Calculations on Ba7MgIr8F48 (P-1, #2) with r2SCAN yield a density of 6.30 g/cm³, an energy above competing phases of 38 meV/atom and a cohesive energy of 4.46 eV/atom.
Calculations on CaLa2Co2ThO8 (P4/mmm, #123) with HSE06 yield a largest atomic moment of 2.50 μB, a magnetisation of 0.00 T and a lead of parallel spins over the best other order of -93 meV per magnetic atom.
Calculations on HoInTe2 (R-3m, #166) with r²SCAN+rVV10 (remark: 4f moments left out) yield a net magnetic moment of 0.00 μB per atom.
Calculations on a neutral O vacancy in Ba2Ir3O10 (C2/m) with r2SCAN yield a change of the net moment by a vacancy of 0.39 μB.
Calculations on Sn4SbTe3 (I4/mmm) with r²SCAN+rVV10 yield a shear modulus of 24 GPa and a Young's modulus of 62 GPa.
Calculations on ZnP2O6N2H6 (P-3, #147) with r²SCAN+D4 yield a volume of 8.6 Å³ per atom.
With DD-r²SCANH with spin-orbit coupling, we obtain for Li3SbAs2O9 (P-3) an excess of the least direct gap over the band gap by DD-r2SCANH of 0.11 eV.
With r²SCAN+rVV10, we obtain for SrLaMgFeO6 (Cm, #8) a volume of 11.3 Å³ per atom.
With r2SCAN, we obtain for La3Co4Si2B2I (I-4m2) a density of 6.35 g/cm³, an energy above competing phases of 69 meV/atom, a cohesive energy of 5.11 eV/atom and a states at Fermi level of 0.49 per eV per atom.
With r²SCAN0, we obtain for Ba26MgO27 (R3m, #160) a formation energy of -2.73 eV per atom.
With r2SCAN, we obtain for Li4Ba6Mg2NF17 (P4/mmm) a net magnetic moment of 0.00 μB per atom.
Calculations on PbGd4Se3 (I4/mmm, #139) with r²SCAN+rVV10 yield a volume of 26.3 Å³ per atom.
With r²SCAN+rVV10, we obtain for orthorhombic Ga2Se3 (Imm2) a density of 5.04 g/cm³, an energy above competing phases of 7 meV/atom and a cohesive energy of 3.51 eV/atom. Experiment gives Ga2Se3 (phase not stated) a cohesive energy of 3.37 eV per atom (heats of formation).
Calculations on CeTh7O16 (C2/m, #12) with r²SCAN, of the electrons alone, at long wavelengths yield a birefringence of 0.012 and a refractive index of 2.196.
With r2SCAN, we obtain for Hf3Pb2C2 (R-3m, #166) a formation energy of -0.68 eV per atom.
With PBEsol, we obtain for SrLa4NiS4 (Cmcm) a density of 5.62 g/cm³, an energy above competing phases of 37 meV/atom and a states at Fermi level of 0.58 per eV per atom.
With RPBE, we obtain for the (40-1) face of η2-CuAl a surface energy of 1.15 J/m².
Calculations on the (001) surface of Li2C5O5·2H2O (C2/c) with r²SCAN+rVV10 yield an ionization potential of 6.17 eV.
With r2SCAN, we obtain for NiIrGe2 (Pmn21, #31) a formation energy of -0.34 eV per atom.
Calculations on Ta3MoS8 (Pma2, #28) with r²SCAN+rVV10 (remark: the magnetic order is undecided) yield a net magnetic moment of 0.02 μB per atom.
Calculations on the (101) face of palladium diarsenide (PdAs2) (Pnnm, #58) with r²SCAN+rVV10 yield a work function of 5.16 eV.
Calculations on CaFeSiO5 (C2/c, #15) with r2SCAN yield a formation energy of -2.56 eV per atom.
Calculations on the (010) surface of Na2CdSe2 (Ibam) with r²SCAN+rVV10 yield a surface energy of 0.36 J/m².
Calculations on V3Mn2 (R-3m, #166) with r2SCAN yield a net magnetic moment of 0.00 μB per atom.
With r2SCAN, we obtain for Pt17Ge9 (Amm2, #38) a volume of 15.9 Å³ per atom.
With r2SCAN, we obtain for VSiO(PO4)2 (P-1, #2) a net magnetic moment of 0.00 μB per atom.
With r2SCAN, we obtain for Mg31Pd2Zr15O64 (Pm, #6) a density of 3.87 g/cm³, an energy above competing phases of 120 meV/atom and a cohesive energy of 5.99 eV/atom.
With r²SCAN+D4, we obtain for RbCr2Te4 (R-3m, #166) a bulk modulus of 38 GPa.
Calculations on the (0001) surface of Zr2N2Te (P-3m1) with r²SCAN+rVV10 yield a surface energy of 0.92 J/m².
With PBEsol, we obtain for V6CN (P-1, #2) a shear modulus of 89 GPa and a Young's modulus of 237 GPa.
Calculations on Ag5Hg2 (R-3m) with optB86b-vdW yield a volume of 18.9 Å³ per atom.
Calculations on Zn3Ni2F14 (R-3) with r²SCAN+rVV10 yield a volume of 11.5 Å³ per atom.